Calculated properties

diamond cubic Si (Fd-3m), C on Si's site next to S on Si's site, charge 0, C3v symmetry; RPBE at r2SCAN's lattice; mean distance from C to 3 Si neighbours (for the defect's C, 64-site cell, one k-point) 1.880 Å; mean distance from S to 3 Si neighbours (for the defect's S, 64-site cell, one k-point) 2.323 Å